Calculated properties

Crystal, Space group, Theory, Remark, κ_ph ∥ c at 300 K [W/m-K]
AlYCO, "P6₃mc, #186", r2SCAN meta-GGA, doubtful, 20.93